DFT results

| formula | space group | functional | result |
|---|---|---|---|
| ZrNbB2 | Amm2 | r2SCAN+rVV10 | shear modulus 176 GPa; Young's modulus 417 GPa |
| orthorhombic HfNb2Mo(101) slab | Immm | r2SCAN | surface energy 2.43 J/m2 |